First-principles data

* NbMo₂CrN₄ (space group P3̄m1, no. 164): LAK calculated energy band gap 0.0 eV